Calculated properties

Compound, Space group, Case, Theory, Remark, Result
Ir_i in a-SiCN:H ([H] = 21 at.%), -, "charge state +3, E_F at midgap, averaged over the lowest-energy site of each cell", r2SCAN, not checked against measurements; the glass is a bond-switching model; the guest binds to a flaw of the glass in some cells, E_sol vs. bulk Ir 3.52 eV; solution energy relative to a free iridium atom -3.58 eV
Pd2Si, P-62m, "Os on Si's site, the lowest of the inequivalent sites", PBEsol on r²SCAN geometries, not checked against measurements, "Os impurity formation energy, referenced to bulk Os and bulk Si 4.77 eV"
TiSi2, "Cmcm, no. 63", "Co_Ti center, rich limits from the elemental reference phases or the onset of spontaneous vacancy formation, neglecting secondary compound phases", r2SCAN, not checked against measurements, heat of solution of bulk cobalt at the Ti-rich limit 2.47 eV; heat of solution of bulk cobalt at the Si-rich limit 1.06 eV
Ta, "P42/mnm, no. 136", "Ir_Ta center, most stable of the symmetry-inequivalent sites", r2SCAN, not checked against measurements, E_sol(Ir) vs. bulk Ir -2.07 eV
an extra Au atom in amorphous Si3N4, -, "charge +1, Fermi level at mid-gap, mean over cells' lowest sites", r2SCAN, not checked against measurements; a learned potential made the glass; the guest binds to a flaw of the glass in some cells; the glass settled further in some cells, E_sol vs. bulk Au 2.32 eV; solution energy relative to a free gold atom -1.11 eV
one Ir interstitial in porous carbon-doped oxide (SiCOH) with a methyl-to-Si ratio of 2/3, -, "charge state +2, E_F at midgap, averaged over the lowest-energy site of each cell", HSE06 on r²SCAN geometries, not checked against measurements; the glass is a bond-switching model, solution energy relative to a free iridium atom 0.85 eV
RuSi, "Pm-3m, no. 221", La_Si center, PBEsol on r²SCAN geometries, not checked against measurements, "La impurity formation energy, referenced to bulk La and bulk Si 3.21 eV"
Ta2AlC, P63/mmc, Mg on Al's site, r2SCAN, not checked against measurements, "Mg impurity formation energy, referenced to bulk Mg and bulk Al 0.91 eV"